formula	method	shortest C–Ta bond length between adsorbate and surface [Å]	shortest O–Ta bond length between adsorbate and surface [Å]	C–H bond distance in the adsorbate [Å]	C–O bond distance in the adsorbate [Å]
HCHO/ε-TaN(10-11) (N-terminated surface)	rev-vdW-DF2	2.24	2.07	1.10	1.44